Calculated properties

| formula | symmetry | case | method | remark | result |
|---|---|---|---|---|---|
| trigonal PdCo3Fe2 | P3m1, trigonal | Ni substituting for Co (NiCo) (site 3 of 3), x_Ni = 8.33% | r2SCAN meta-GGA | - | density of states within about 0.4 eV of the Fermi level 0.826 states/eV per atom; spin polarisation near the Fermi level -69.51 %; net spin moment of the cell 43.59 μB; largest spin moment on one atom 2.882 μB |
| rhombohedral Cd4KAs3 | R-3m, rhombohedral | neutral As antisite on the Cd site (AsCd) (4-fold site), simulation box of 32 atoms | OFR2 | - | density of states within about 0.4 eV of the Fermi level 0.129 states/eV per atom |
| Sr3Al11 | C2/m | Tl substituting for Al (12-fold site), 1 in 22 | DFT (PBEsol) | - | density of states within about 0.4 eV of the Fermi level 0.387 states/eV per atom |
| tetragonal InPt2ScSr | I-4m2, tetragonal | - | DFT (PBEsol) | - | density of states within about 0.4 eV of the Fermi level 0.647 states/eV per atom |
| hexagonal thulium trihydride | P63/mmc, hexagonal | - | DFT (PBEsol) | - | density of states within about 0.4 eV of the Fermi level 1.415 states/eV per atom; spin polarisation near the Fermi level -94.78 %; largest spin moment on one atom 1.658 μB |
| hexagonal Ti4C3Bi | P63/mmc, hexagonal | - | OFR2 | - | density of states within about 0.4 eV of the Fermi level 0.492 states/eV per atom |
| monoclinic Ta3HfN6 | P21/m, monoclinic | - | r2SCAN meta-GGA | - | density of states within about 0.4 eV of the Fermi level 0.217 states/eV per atom |
| CsCl-type InPd | - | Fe substituting for Pd (FePd), x_Fe = 6.25% | DFT (PBEsol) | - | density of states within about 0.4 eV of the Fermi level 0.395 states/eV per atom; spin polarisation near the Fermi level -8.18 %; largest spin moment on one atom 2.333 μB |
| tetragonal PtRu2W | P4/mmm, tetragonal | - | r2SCAN meta-GGA | - | density of states within about 0.4 eV of the Fermi level 0.530 states/eV per atom |
| trigonal IrWNbO9 | P3, trigonal | neutral O self-interstitial (O_i), simulation box of 36 atoms | DFT (PBEsol) | - | density of states within about 0.4 eV of the Fermi level 0.332 states/eV per atom |
| RuCoNi2Si8 | Fmmm | Zn substituting for Ni, 1 in 4 | r²SCAN+SOC | - | density of states within about 0.4 eV of the Fermi level 0.225 states/eV per atom |
| AgGaAl5 | P4/mmm | neutral Ag vacancy, 28-atom cell | DFT (PBEsol) | - | density of states within about 0.4 eV of the Fermi level 0.419 states/eV per atom |
| VB3 | R-3m | neutral B interstitial, 32-atom cell | DFT (PBEsol) | - | density of states within about 0.4 eV of the Fermi level 0.222 states/eV per atom |
| UNi4Zn | F-43m | Lu substituting for U, 1 in 4 | r²SCAN-L | - | density of states within about 0.4 eV of the Fermi level 1.093 states/eV per atom |
| orthorhombic Ni5Co4Mn3 | Amm2, orthorhombic | neutral Mn vacancy (VMn) (next to 6 Co and 6 Ni), simulation box of 24 atoms | DFT (PBEsol) | - | density of states within about 0.4 eV of the Fermi level 1.526 states/eV per atom; spin polarisation near the Fermi level 7.11 %; net spin moment of the cell 24.85 μB; largest spin moment on one atom 2.446 μB |
| rhombohedral Zr2B | R3m, rhombohedral | neutral Zr vacancy (VZr) (site 1 of 4), simulation box of 24 atoms | r²SCAN+SOC | - | density of states within about 0.4 eV of the Fermi level 0.743 states/eV per atom |
| orthorhombic Ni3AgY2Ge4 | C222, orthorhombic | Hf substituting for Y (HfY), 1 out of 6 | HSE06 hybrid DFT | - | density of states within about 0.4 eV of the Fermi level 0.311 states/eV per atom |
| orthorhombic Rh4TiLa2Si3 | C222, orthorhombic | As substituting for Si (AsSi) (4-fold site), 1 out of 9 | SOGGA | - | density of states within about 0.4 eV of the Fermi level 0.671 states/eV per atom |
| MgCo3O6 | C2/m | - | DFT (PBEsol) | - | density of states within about 0.4 eV of the Fermi level 0.734 states/eV per atom; spin polarisation near the Fermi level -37.18 %; largest spin moment on one atom 0.270 μB |
| trigonal Ni12Hf2Si7 | P-3, trigonal | - | HISS | - | density of states within about 0.4 eV of the Fermi level 0.329 states/eV per atom |
| tetragonal Ir4FeY2P3 | P-4m2, tetragonal | - | HSE06 hybrid DFT | - | density of states within about 0.4 eV of the Fermi level 0.218 states/eV per atom; spin polarisation near the Fermi level -8.84 %; largest spin moment on one atom 3.111 μB |
| tetragonal Al5CuCo4 | P4/mmm, tetragonal | Sn substituting for Al (SnAl) (site 1 of 3), x_Sn = 20% | DFT-LDA | - | density of states within about 0.4 eV of the Fermi level 0.523 states/eV per atom |
| WC-type ruthenium monoboride | - | Ag substituting for Ru (AgRu), 1 out of 18 | HSEsol | - | density of states within about 0.4 eV of the Fermi level 0.247 states/eV per atom |
| tetragonal Al2CuIr2FeTi2 | P-4m2, tetragonal | Zn substituting for Cu (ZnCu), 1 out of 4 | r2SCAN meta-GGA | - | density of states within about 0.4 eV of the Fermi level 0.383 states/eV per atom |
| CaMg8Y3 | P3m1 | La substituting for Y (next to 3 Ca, 12 Mg and 1 Y), 1 in 9 | r2SCAN meta-GGA | - | density of states within about 0.4 eV of the Fermi level 0.861 states/eV per atom |
| hexagonal InHf5 | P-62m, hexagonal | Zr substituting for Hf (ZrHf) (next to 10 Hf and 2 In), 1 out of 30 | DFT (PBEsol) | - | density of states within about 0.4 eV of the Fermi level 0.837 states/eV per atom |
| triclinic Cu3NiLa3 | P-1, triclinic | Ag substituting for Cu (AgCu) (next to 2 Cu), 1 out of 12 | r2SCAN meta-GGA | - | density of states within about 0.4 eV of the Fermi level 0.723 states/eV per atom |
| trigonal In2Te | P-3m1, trigonal | I substituting for Te (ITe), 1 out of 9 | r2SCAN meta-GGA | doubtful | density of states within about 0.4 eV of the Fermi level 0.259 states/eV per atom |
| Ru2O5 | C2/m | neutral Ru vacancy, 28-atom cell | HSE06 hybrid DFT | - | density of states within about 0.4 eV of the Fermi level 0.314 states/eV per atom |
| tetragonal CuSc4Mg3 | P4/mmm, tetragonal | - | HSE06 hybrid DFT | - | density of states within about 0.4 eV of the Fermi level 0.657 states/eV per atom |
| HfNbCSn | P-3m1 | neutral C vacancy (next to 6 Hf), 32-atom cell | DFT (PBEsol) | - | density of states within about 0.4 eV of the Fermi level 0.452 states/eV per atom |
| YRu2Ga2B | P4/mmm | - | DFT-LDA | - | density of states within about 0.4 eV of the Fermi level 0.379 states/eV per atom |